Computed values

With SevenNet-0 (machine-learned potential), we obtain for YGeTaO6 in No. 102 (remark: without LO-TO splitting) a highest zone-center phonon of 774 cm-1.
With r²SCAN, we obtain for HfPdP in P-62m a formation energy of -1.03 eV/atom.
Calculations on CrPdTe4 in No. 10 with HSE yield a density of states within about 0.2 eV of the Fermi level of 0.274 states/eV per atom, a spin polarisation near the Fermi level of 10.31 % and a largest spin moment on one atom of 3.258 μB.
Calculations on BaMnNiAs2 in I-4m2 (spins parallel) with r²SCAN yield a volume of 21.4 Å³/atom.
Calculations on N in No. 63 (at 3 GPa) with HSE06+D3(BJ) yield a volume of 15.4 Å³/atom.
With rev-vdW-DF2, we obtain for AuS in P63/mmc a density of states within about 0.2 eV of the Fermi level of 0.688 states/eV per atom, a mean Fermi velocity of 4.791 10⁵ m/s and an energy relative to the P21/c structure of 307.9 meV/atom.
Calculations on Pd5Co3 in No. 123 with MEAM (force field) yield a lowest optical phonon at the zone centre (negative if imaginary) of 64.67 cm⁻¹.
Calculations on Cu2Nb in No. 71 with HISS (remark: doubtful) yield a density of states within about 0.2 eV of the Fermi level of 0.225 states/eV per atom and a mean Fermi velocity of 6.659 10⁵ m/s.